DFT results

r2SCAN predicts that the Si_In defect in zinc-blende indium monophosphide (F4̄3m) (charge +1, atom: P with 1 Si at 2.30 Å and 3 In at 2.62 to 2.63 Å, 2.3 Å from the defect) has a ground-state partial charge on phosphorus from Bader analysis of -1.04 e and a change in P Bader charge relative to the perfect crystal of -0.22 e.